First-principles data

At the HSE06+D3(BJ) level, Zn substituting for In in InAlN2 in R3m (1 in 7) (remark: doubtful) shows a total magnetization of the cell of 0.000 μB and a highest spin moment of any atom of 0.000 μB. At the WC level, B substituting for C in CoCO3 in R-3c (12.5% B) (remark: not the ground state) shows a total magnetization of the cell of 25 μB and a highest spin moment of any atom of 2.615 μB. At the PBE+D3 level, a neutral N_i center in beta-silicon nitride (28-atom cell) shows a total magnetization of the cell of 1 μB and a highest spin moment of any atom of 0.200 μB. At the revTPSS level, a neutral V_B center in wurtzite boron nitride (48-atom cell) (remark: doubtful: the moment doesn't fit the electron count, so bands are partly filled on this k-mesh) shows a total magnetization of the cell of 1.863 μB and a highest spin moment of any atom of 0.395 μB. According to r²SCAN, a Br_S center (site 2 of 3) in ZrTi2S6 in P-3m1, No. 164 (16.7% Br) (remark: doubtful) has a total magnetization of the cell of 0.248 μB and a highest spin moment of any atom of 0.121 μB. At the r²SCAN level, a neutral Mo_i center in TaMo2ReS8 in Pmm2, No. 25 (24-atom cell) (remark: doubtful) shows a total magnetization of the cell of 0.419 μB and a highest spin moment of any atom of 0.172 μB. According to LAK, a neutral Mg_i center in B1 magnesium sulfide (54-atom cell) (remark: doubtful: the moment doesn't fit the electron count, so bands are partly filled on this k-mesh) has a total magnetization of the cell of 1.25 μB and a highest spin moment of any atom of 0.054 μB. At the PBE+D3 level, Li substituting for Cd (site 5 of 5) in Cd5Zn2SSe6 in R3m (20% Li) (remark: doubtful) shows a total magnetization of the cell of 0.178 μB and a highest spin moment of any atom of 0.072 μB. According to PBE, a Si_B center in CsBe2BO3F2 in R32, No. 155 (1 in 4) has a total magnetization of the cell of 1 μB and a highest spin moment of any atom of 0.087 μB. At the PBE+D3(BJ) level, a N_C center in zinc-blende tin carbide (1 in 16) (remark: doubtful) shows a total magnetization of the cell of 0.146 μB and a highest spin moment of any atom of 0.028 μB. At the TPSS level, a neutral V_Sb center in InSbNi2O6 in R3, No. 146 (40-atom cell) (remark: not the ground state) shows a total magnetization of the cell of 11 μB and a highest spin moment of any atom of 1.536 μB. According to PBE+D3(BJ), a Bi_Sn center in HfSnS2Se2 in P3m1, No. 156 (1 in 4) (remark: doubtful: the moment doesn't fit the electron count, so bands are partly filled on this k-mesh) has a total magnetization of the cell of 0.556 μB and a highest spin moment of any atom of 0.056 μB. At the PBE level, Fe substituting for Si in a sheet of GeCr2SiSe6 (1 in 4) shows a total magnetization of the cell of 28 μB and a highest spin moment of any atom of 2.913 μB. At the PBE level, a neutral V_H center (site 1 of 3) in Ba2H6CoO6 in P2_1/c, No. 14 (30-atom cell) shows a total magnetization of the cell of 5 μB and a highest spin moment of any atom of 2.450 μB. According to LDA, a Ba_Y center in YScInN3 in Imm2, No. 44 (1 in 5) (remark: doubtful: the moment doesn't fit the electron count, so bands are partly filled on this k-mesh) has a total magnetization of the cell of 0.787 μB and a highest spin moment of any atom of 0.083 μB. According to r²SCAN, a Fe_Ag center in silver (12.5% Fe) has a total magnetization of the cell of 3.222 μB and a highest spin moment of any atom of 3.200 μB. According to HSE06, a neutral V_N center (site 3 of 6) in InAl2N3 in Cm, No. 8 (36-atom cell) (remark: doubtful) has a total magnetization of the cell of 0.266 μB and a highest spin moment of any atom of 0.038 μB. According to LAK, a Bi_Ni center in nickel oxide in R-3m, No. 166 (under -3% of biaxial strain in the (0001) plane, 1 in 14) (remark: doubtful: the moment doesn't fit the electron count, so bands are partly filled on this k-mesh) has a total magnetization of the cell of 2.402 μB and a highest spin moment of any atom of 1.579 μB. According to LDA, a neutral As_i center in In2GaP2As in Imm2, No. 44 (30-atom cell) (remark: doubtful) has a total magnetization of the cell of 0.243 μB and a highest spin moment of any atom of 0.036 μB. At the vdW-DF level, a neutral V_Al center (site 1 of 3) in Al6P5N in P31m, No. 157 (36-atom cell) (remark: doubtful: the moment doesn't fit the electron count, so bands are partly filled on this k-mesh) shows a total magnetization of the cell of 1.258 μB and a highest spin moment of any atom of 0.448 μB. According to HSE06, Ag substituting for Cd in CdHgSTe in R3m (1 in 7) (remark: doubtful) has a total magnetization of the cell of 2.99 μB. According to r²SCAN, Mg7Ge7C2N12 in R-3, No. 148 (far pair) has a total magnetization of the cell of 2 μB and a highest spin moment of any atom of 0.236 μB. According to RPBE, a Si_P center (next to 3 Ga and 1 In) in InGaPAs in Cm, No. 8 (1 in 8) (remark: doubtful) has a total magnetization of the cell of 0.014 μB and a highest spin moment of any atom of 0.002 μB. At the vdW-DF2 level, a Si_N center (site 1 of 6) in In5AlN6 in P3m1, No. 156 (1 in 18) (remark: doubtful: the moment doesn't fit the electron count, so bands are partly filled on this k-mesh) shows a total magnetization of the cell of 0.626 μB and a highest spin moment of any atom of 0.265 μB.